Calculated properties

RhCu3Al6 in P3m1, #156 was studied in r²SCAN, where its elastic constant C11 equals 234 GPa, its elastic constant C12 equals 84.3 GPa, its elastic constant C13 equals 50.5 GPa, its elastic constant C33 equals 307 GPa, its elastic constant C44 equals 79.6 GPa and its elastic constant C14 equals 6.3 GPa.